DFT results

Formula	System	Method	Remark	Result
HN(CH$_3$)$_2$* dissociation to CH$_3$NHCH$_2$* + H* at the (110) surface of molybdenum	-	optB88-vdW//rev-vdW-DF2	not checked against measurements	reaction energy (each species adsorbed separately) -0.55 eV
amorphous SiO$_2$ with 4.1×10¹⁴ OH/cm²	reaction [C4H10O3P]* + Mo(cht)(CO)3 → [C4H10O3P]Mo(cht)(CO)2* + CO (Mo(cht)(CO)3 = tricarbonyl(cycloheptatriene)molybdenum) at a full inhibitor layer of butylphosphonic acid (bound by BuPO3H2 + OH* → PC4H10O3* + H2O; 3.4 per nm²), in-plane cell area 1.45 nm²	r²SCAN+rVV10	not checked against measurements; one patch of a glass that a learned potential made; the slab has a lower form	reaction energy (from the separated reactants to the adsorbed products) 0.63 eV